compound & symmetry & system & method & result \\
\hline
orthorhombic NiFeBO$_{4}$ & Pnma, No. 62 & - & r2SCAN meta-GGA & V/N 8.9 Å³ per atom \\
orthorhombic TlTaS$_{3}$ & Cmc2$_{1}$, No. 36 & spin-paired calculation & r2SCAN meta-GGA & ΔH$_{f}$ -0.92 eV/atom \\
Cr3B2O8 & R-3m & - & GGA-PBE & ΔH$_{f}$ -1.95 eV/atom \\
monoclinic Li$_{2}$Ca$_{3}$Sb$_{4}$ & P2$_{1}$/c, No. 14 & - & r²SCAN+rVV10 & calculated band gap 0.40 eV \\